DFT results

formula	case	method	remark	isotropic hyperfine constant a(²⁹Si) [MHz]	²⁹Si anisotropic HFCC A_aniso (A∥ = A_iso + 2A_aniso) [MHz]
4H-carborundum	nearest-neighbor C_i–Ga_Si pair, 4H polytype, charge 0, spin 1/2, on the quasi-cubic site of Si, about Cs symmetry, nucleus: Si with 5 C at 1.84 to 1.98 Å, 1.97 Å from the atom with the most spin	PBEsol on HSE06 geometries	the isotropic part lacks core polarization	13.9	1.49